Calculated properties

formula  system  functional  remark  ¹⁷O quadrupolar coupling constant C_Q [MHz]  asymmetry parameter of the nuclear quadrupole interaction
a-InGaZnO₄ (cooling rate 3 K/ps)  O atom (bonded to 1 In, 2 Ga and 1 Zn at 1.91 to 2.13 Å), melt-quench model no. 1, without defects  DFT (r2SCAN)  such values missed their lab check; a learned potential made the glass; the sign means little, as η is near 1  3.26  0.91